Computed values

Within DFT (PBEsol), Hf2TiSi3C6 (space group Cm) (remark: doubtful: it includes the strain energy of another functional's geometry) is found to have an alloy formation enthalpy from the R3m parent compounds HfSiC2 and TiSiC2 of -3.228 meV atom⁻¹.